Calculated properties

The (100) surface of pyrite-type platinum diantimonide was studied in DFT-r2SCAN, where its E$_{surf}$ equals 0.84 J m-2.
Within DFT-r2SCAN, the (107) surface of Ta4W2Mo3 (I4/mmm) is found to have an E$_{surf}$ of 3.22 J m-2.
The (010) surface of YFe$_4$Si$_2$ (Pnnm, #58) was studied in DFT-r2SCAN, where its E$_{surf}$ equals 2.04 J m-2.
Within DFT-r2SCAN, the (041) surface of MoAl$_4$ (Cm, #8) is found to have an E$_{surf}$ of 1.61 J m-2.
The (100) surface of C15 NdIr$_2$ was studied in DFT-PBEsol, where its E$_{surf}$ equals 2.09 J m-2.
Within DFT-r2SCAN, the (103) surface of VFe$_4$Co (P4/mmm, #123) is found to have an E$_{surf}$ of 2.61 J m-2.
Within DFT-r2SCAN, the (103) surface of Gd5Pd2Sb (I4/mcm) is found to have an E$_{surf}$ of 0.96 J m-2.
Within r2SCAN+rVV10, the (111) surface of MgPtIn (F-43m) is found to have an E$_{surf}$ of 1.05 J m-2.